PET-OMAD-S (machine-learned potential) predicts that Al6As5N (space group P31m) has a formation enthalpy of -0.52 eV atom⁻¹. MS-PBEl gives Zr3RhGa3Ge2 (space group P-62m) (remark: doubtful: it includes the strain energy of another functional's geometry) a formation enthalpy of -0.71 eV atom⁻¹. hybrid DFT (HSE06) predicts that AgLaCoAl2 (space group P4/mmm) (remark: doubtful: it includes the strain energy of another functional's geometry) has a formation enthalpy of -0.16 eV atom⁻¹. DFT (r2SCAN) predicts that SrPt3P (space group P4mm) has a formation enthalpy of -0.93 eV atom⁻¹. DFT (LDA) predicts that GaBP2 (space group R3m) has a formation enthalpy of -0.14 eV atom⁻¹. rSCAN gives CuAl3As2Te2 (space group P-4m2) (remark: doubtful: it includes the strain energy of another functional's geometry) a formation enthalpy of -0.52 eV atom⁻¹. PBEsol+D3(BJ) predicts that SrCa2TeO6 (space group R-3) (remark: doubtful: it includes the strain energy of another functional's geometry) has a formation enthalpy of -2.51 eV atom⁻¹. DFT (r2SCAN) predicts that HfZn3 (space group Pm-3m) has a formation enthalpy of -0.21 eV atom⁻¹. MS0 gives KNa2H2F (space group Amm2) a formation enthalpy of -1.09 eV atom⁻¹. DFT-PBEsol predicts that ordered CdS0.8Te0.2 (space group I-4m2) has a formation enthalpy of -0.57 eV atom⁻¹. PET-OMAD-S (machine-learned potential) gives YLa (space group P-3m1) a formation enthalpy of 0.04 eV atom⁻¹. DFT (LDA) predicts that SnPtO4 (space group P2/m) has a formation enthalpy of -1.44 eV atom⁻¹.